- ZrPtGe in F-43m: TM hole mass (harmonic mean over directions) 0.407 m_e